{"compound": "Mn3Pd4Cu", "space_group": "Fmmm", "method": "DFT-r2SCAN", "shear modulus [GPa]": 65.6, "Young's modulus E [GPa]": 172, "Poisson's ratio": 0.31, "mass per unit volume [g cm⁻³]": 9.45, "K [GPa]": 148, "Ranganathan–Ostoja-Starzewski anisotropy index": 1.1}
{"compound": "Pt9V2Mg", "space_group": "P4/mmm, #123", "method": "DFT-r2SCAN", "shear modulus [GPa]": 106, "Young's modulus E [GPa]": 278, "Poisson's ratio": 0.31, "mass per unit volume [g cm⁻³]": 17.5, "K [GPa]": 238, "Ranganathan–Ostoja-Starzewski anisotropy index": 0.20}
{"compound": "Al2NiGd", "space_group": "Cmcm, #63", "method": "DFT-r2SCAN", "shear modulus [GPa]": 53.3, "Young's modulus E [GPa]": 134, "Poisson's ratio": 0.26, "mass per unit volume [g cm⁻³]": 6.22, "K [GPa]": 88.7, "Ranganathan–Ostoja-Starzewski anisotropy index": 0.76}
{"compound": "Ni4CaP2", "space_group": "P4_2/mnm, #136", "method": "DFT-r2SCAN", "shear modulus [GPa]": 81.6, "Young's modulus E [GPa]": 210, "Poisson's ratio": 0.29, "mass per unit volume [g cm⁻³]": 6.28, "K [GPa]": 163, "Ranganathan–Ostoja-Starzewski anisotropy index": 0.31}
{"compound": "Zn11AgHf", "space_group": "C2/m, #12", "method": "DFT-r2SCAN", "shear modulus [GPa]": 57.9, "Young's modulus E [GPa]": 148, "Poisson's ratio": 0.27, "mass per unit volume [g cm⁻³]": 8.65, "K [GPa]": 108, "Ranganathan–Ostoja-Starzewski anisotropy index": 0.26}
{"compound": "Au5ZrMg4", "space_group": "P4/mmm, #123", "method": "DFT-r2SCAN", "shear modulus [GPa]": 37.2, "Young's modulus E [GPa]": 99.2, "Poisson's ratio": 0.33, "mass per unit volume [g cm⁻³]": 10.8, "K [GPa]": 98.8, "Ranganathan–Ostoja-Starzewski anisotropy index": 1.7}
{"compound": "La2PtSi", "space_group": "Amm2", "method": "DFT-r2SCAN", "shear modulus [GPa]": 24.4, "Young's modulus E [GPa]": 65.8, "Poisson's ratio": 0.35, "mass per unit volume [g cm⁻³]": 8.02, "K [GPa]": 69.3, "Ranganathan–Ostoja-Starzewski anisotropy index": 0.48}
{"compound": "Al4ZnIr5", "space_group": "P4/mmm, #123", "method": "DFT-r2SCAN", "shear modulus [GPa]": 137, "Young's modulus E [GPa]": 346, "Poisson's ratio": 0.27, "mass per unit volume [g cm⁻³]": 14, "K [GPa]": 248, "Ranganathan–Ostoja-Starzewski anisotropy index": 0.01}
{"compound": "Zn3Ag2Mg4", "space_group": "P-3m1, #164", "method": "DFT-r2SCAN", "shear modulus [GPa]": 24.0, "Young's modulus E [GPa]": 63.8, "Poisson's ratio": 0.33, "mass per unit volume [g cm⁻³]": 5.41, "K [GPa]": 62.5, "Ranganathan–Ostoja-Starzewski anisotropy index": 6.6}
{"compound": "Au4PdIr3La8", "space_group": "R-3m, #166", "method": "DFT-r2SCAN", "shear modulus [GPa]": 25.0, "Young's modulus E [GPa]": 66.4, "Poisson's ratio": 0.33, "mass per unit volume [g cm⁻³]": 9.52, "K [GPa]": 64.6, "Ranganathan–Ostoja-Starzewski anisotropy index": 0.87}
{"compound": "Ni8GeSi7", "space_group": "P-1", "method": "DFT-r2SCAN", "shear modulus [GPa]": 86.8, "Young's modulus E [GPa]": 224, "Poisson's ratio": 0.29, "mass per unit volume [g cm⁻³]": 6.35, "K [GPa]": 175, "Ranganathan–Ostoja-Starzewski anisotropy index": 1.8}
{"compound": "Au3Mg4As", "space_group": "R-3m, #166", "method": "DFT-r2SCAN", "shear modulus [GPa]": 21.0, "Young's modulus E [GPa]": 57.0, "Poisson's ratio": 0.36, "mass per unit volume [g cm⁻³]": 8.75, "K [GPa]": 60.1, "Ranganathan–Ostoja-Starzewski anisotropy index": 1.1}
{"compound": "VNbBaO6", "space_group": "P3, #143", "method": "DFT-r2SCAN", "shear modulus [GPa]": 36.4, "Young's modulus E [GPa]": 95.8, "Poisson's ratio": 0.32, "mass per unit volume [g cm⁻³]": 4.69, "K [GPa]": 80.2, "Ranganathan–Ostoja-Starzewski anisotropy index": 2.0}
{"compound": "Sc5PtAg4", "space_group": "P4/mmm", "method": "DFT-r2SCAN", "shear modulus [GPa]": 36.5, "Young's modulus E [GPa]": 97.3, "Poisson's ratio": 0.33, "mass per unit volume [g cm⁻³]": 7.27, "K [GPa]": 98.2, "Ranganathan–Ostoja-Starzewski anisotropy index": 0.48}
{"compound": "Zr3Cu4P2", "space_group": "P-62m", "method": "DFT-r2SCAN", "shear modulus [GPa]": 83.1, "Young's modulus E [GPa]": 212, "Poisson's ratio": 0.28, "mass per unit volume [g cm⁻³]": 7.31, "K [GPa]": 159, "Ranganathan–Ostoja-Starzewski anisotropy index": 0.56}
{"compound": "C13H12N2O3", "space_group": "P-1, #2", "method": "r2SCAN+rVV10", "shear modulus [GPa]": 6.7, "Young's modulus E [GPa]": 17.5, "Poisson's ratio": 0.30, "mass per unit volume [g cm⁻³]": 1.52, "K [GPa]": 13.2, "Ranganathan–Ostoja-Starzewski anisotropy index": 3.3}